Computed values

At the PBE0-D3(BJ) level, the gas-phase reaction SbMe2Cl → SbMe2 + Cl shows a Sb-L bond length in the reactant (L = leaving ligand, bound through Cl) of 2.370 angstrom, a Wiberg-Mayer bond order to the leaving group (total) of 0.81, a relaxed force constant of the breaking bond of 199 N/m, a q$_{Bader}$(LG), reactant (LG = leaving group) of -0.59 e and a vertical bond dissociation energy, electronic energy only of 355 kJ/mol.
At the PBE0-D3(BJ) level, the gas-phase reaction SbCl → Sb + Cl shows a Sb-L bond length in the reactant (L = leaving ligand, bound through Cl) of 2.338 angstrom, a Wiberg-Mayer bond order to the leaving group (total) of 1.02, a relaxed force constant of the breaking bond of 224 N/m, a q$_{Bader}$(LG), reactant (LG = leaving group) of -0.55 e and a vertical bond dissociation energy, electronic energy only of 314 kJ/mol.